Simulation summary

When a neutral aluminum monovacancy (V_{Al}) (site 3 of 3) in Sr2Zn3InAl4 (space group P-4m2) (supercell of 30 atoms) is calculated with PBEsol, the DOS within ~0.4 eV of EF is 0.386 states/eV per atom.
When Ge substituting for Se in PdSe (space group P42/m) (1 in 16) is calculated with PBEsol, the energy of substitution is 0.81 eV.
We ran r²SCAN+D3(BJ) on a neutral tellurium monovacancy (V_{Te}) (site 5 of 5) in Bi3SbSTe5 (space group Cm) (relative to the pure elements, supercell of 30 atoms) and found that its defect formation energy is 1.85 eV.
When Ba2Cu3O5 (space group Cmmm) is calculated with MACE-MPA-0 (machine-learned potential), the mean atomic volume is 15.5 Å³ per atom.